Calculated properties

formula; space group; method; largest principal value of the lattice thermal conductivity tensor at 300 K calculated with the r²SCAN functional [W/m·K]
ZrSnO4; Cmmm; r2SCAN; 39.19
MgAl2GeN4; I-42m; r2SCAN; 93.58
LaY3Sc4O12; Pm; r2SCAN; 3.14
CuGa2AsTe2; I-4m2; r2SCAN; 15.33
PbAl2O4; Ama2; r2SCAN; 2.75
Ca2Zr3O8; C2/m; r2SCAN; 7.36
Zn3ScGaO6; R3m; r2SCAN; 23.81
Ag2HfTe3; C2/m; r2SCAN; 1.02
BaAl2O(BO3)2; R32; r2SCAN; 1.68
orthorhombic MgSiN2; -; r2SCAN; 60.83
Ca2Ti3O8; C2/m; r2SCAN; 3.33
SrAl2As2O7; R32; r2SCAN; 4.86
YScO3; Pnma; r2SCAN; 3.80